At the DFT-PBEsol level, the (11-20) surface of BaCa2Zn2Ga2 (R-3m) (6.8 Å film) shows a vacuum work function of 2.97 eV.
According to DFT-PBEsol, the (001) surface of TaV2N (C2/m) (5.6 Å film) has a vacuum work function of 3.62 eV.